Simulation summary

Compound & Case & Functional & Nearest-neighbor Ta-Si distance (shortest) [Å] & Bader charge of the Ta solute [e] & Increase in normal expansion over the pure, solute-free grain boundary [Å] \\
\hline
Mo-site Ta in the (112)[1$\bar{1}$0] symmetric tilt GB of MoSi$_2$ (C11b) & GB solute coverage = 2.44 atoms nm⁻² & r2SCAN & 2.61 & 1.02 & 0.05 \\